| Compound | Space group | Functional | Remark | Result |
|---|---|---|---|---|
| AgInHfS₄ | Imma | r2SCAN meta-GGA | - | ε∞ 7.71; phonon contribution to the static permittivity 13.4; RI 2.78; birefringence Δn 0.135; electronic zero-frequency reflectivity R(0) 0.221; electronic polarizability 26.0 Å³ per formula unit |
| PtSnSe₄ | P2/m | HSE06 hybrid DFT | - | ε∞ 11.9; RI 3.45; birefringence Δn 0.713; electronic zero-frequency reflectivity R(0) 0.303; electronic polarizability 26.7 Å³ per formula unit |
| Ba₂VO₄ | Pnma | HSE06 hybrid DFT | - | ε∞ 3.75; RI 1.94; birefringence Δn 0.071; electronic zero-frequency reflectivity R(0) 0.102; electronic polarizability 13.7 Å³ per formula unit |
| Mg₅Ni₃O₈ | R3̄m | HSE06 hybrid DFT | - | ε∞ 3.57; RI 1.89; birefringence Δn 0.013; electronic zero-frequency reflectivity R(0) 0.095; electronic polarizability 16.3 Å³ per formula unit |
| C₁₈H₁₈CoN₄O₆ | P1̄ | r2SCAN+rVV10 and HSE06 | - | ε∞ 2.80; phonon contribution to the static permittivity 0.88; RI 1.67; birefringence Δn 0.262; electronic zero-frequency reflectivity R(0) 0.064; electronic polarizability 39.2 Å³ per formula unit |
| AuAl₅Te₈ | P4̄2m | r2SCAN and r2SCAN+rVV10 | - | ε∞ 8.04; phonon contribution to the static permittivity 2.44; RI 2.84; birefringence Δn 0.061; electronic zero-frequency reflectivity R(0) 0.229; electronic polarizability 72.0 Å³ per formula unit |
| NpH₃CPO₅ | P1̄ | r2SCAN+rVV10 and HSE06 | has imaginary modes | ε∞ 2.66; RI 1.63; birefringence Δn 0.088; electronic zero-frequency reflectivity R(0) 0.057; electronic polarizability 12.2 Å³ per formula unit; wavenumber of the highest-lying longitudinal polar phonon 3143 cm-1 |
| CsHS2O6F2 | C2/c | HSE06 hybrid DFT | - | ε∞ 2.08; RI 1.44; birefringence Δn 0.046; electronic zero-frequency reflectivity R(0) 0.033; electronic polarizability 12.1 Å³ per formula unit |